We ran ωB97M-V//ωB97X-D3(BJ) on the gas-phase dissociative electron attachment e⁻ + AsHCl2 → AsCl2 + H⁻ (remark: not checked against measurements) and found that its thermochemical threshold E$_{th}$(0 K) is 1.97 eV.

When Al(N(CH₃)₂)2* + RuCl₄* → Al(N(CH₃)₂)2Cl* + RuCl₃* on the Al-terminated RuAl(100) surface is calculated with RPBE//rev-vdW-DF2 (remark: this method puts whole depositions too far uphill; a bond is so stretched that an adsorbate may be little more than its pieces), the ΔE of reaction with adsorbates at infinite separation is -0.79 eV.

When the gas-phase dissociative electron attachment e⁻ + GaHI2 → GaHI + I⁻ is calculated with CCSD(T)//ωB97X-D3(BJ) (remark: not checked against measurements), the thermochemical threshold E$_{th}$(0 K) is 0.07 eV.

We ran r2SCAN on off-center C on the Al site in Ni$_{2}$Al$_{3}$ (P$\bar{3}$m1, trigonal) (Al site, Wyckoff position 2d) (remark: not checked against measurements) and found that its ΔE$_{f}$ relative to the most stable C site (Ni-rich limit set by E$_{f}$ = 0 for a native defect) is 1.25 eV, its ΔE$_{f}$ relative to the most stable C site (Al-rich limit set by E$_{f}$ = 0 for a native defect) is 2.55 eV and its formation energy relative to the most stable C site, at the midpoint of the chemical potential range is 1.74 eV.

When an ordered monolayer of the silanetriol C18H40O3Si (O-H* + R-Si(OH)3 → O-Si(OH)2R* + H2O, R = octadecyl) on β-Si$_{3}$N$_{4}$(0001) surface bearing 6.0 OH and 6.0 NH per square nanometer (coverage 2 molecules nm⁻², 1 per surface cell) is calculated with optB88-vdW on rev-vdW-DF2 geometries (remark: this kind of calculation missed its lab check; such changes were mostly too negative; the silanes aren't cross-linked), the coating-induced work function change Δφ from the vacuum level shift under flat-band conditions is -1.41 eV.

When the reaction N-H* + GeCl4 → N-GeCl3* + HCl on amorphous Si2N2O with 1.7 NH2, 3.4 OH and 3.4 NH per nm² (1.18 nm² cell, gas at 10 Pa) is calculated with transition-state theory on optB88-vdW//r²SCAN+rVV10 (remark: r2SCAN+rVV10 missed its lab check on sticking probabilities; its edge-sharing tetrahedra may be unusually reactive; one patch of a glass that a learned potential made; the slab has a lower form), the log10 of the rate constant of the reverse reaction in s⁻¹ at 250 °C is 7.3 and the base-10 logarithm of the reactive sticking coefficient, 250 °C is -4.7.

We ran r²SCAN + a Boltzmann size-effect model on CaAg (Cmcm, orthorhombic) (grain-boundary-free, perfectly rough surfaces (p = 0), orientationally averaged) (remark: not checked against measurements; its bulk resistivity comes from a calculation that missed its lab check) and found that its thin-film resistivity at 295 K and 5 nm thickness is 26.8 μΩ·cm, its thin-film resistivity at 295 K and 10 nm thickness is 19.7 μΩ·cm, its thin-film resistivity at 295 K and 20 nm thickness is 15.8 μΩ·cm and its thin-film resistivity at 295 K and 50 nm thickness is 13.3 μΩ·cm.

We ran r2SCAN on a Zn atom (bonded to 5 O; 2.35 Å from the defect) at interstitial H (charge +1; as a hydroxyl; nearest metals Zn at 2.3 Å, Zn at 2.4 Å, Zn at 2.4 Å, In at 2.5 Å and Zn at 2.6 Å) in amorphous phase of In-Ga-Zn-O with 1:1:4 cation stoichiometry (remark: not checked against measurements; a learned potential made the glass; includes a lasting rearrangement of the glass; without the cell's charged background, about 0.2 eV higher per unit of positive charge; with the core hole its sign may differ) and found that its Zn 1s BE shift (initial state only) vs. mean Zn BE of the defect-free film is 0.19 eV and its initial-state Zn 1s core-level binding energy shift relative to the same atom in the defect-free structure is 0.32 eV.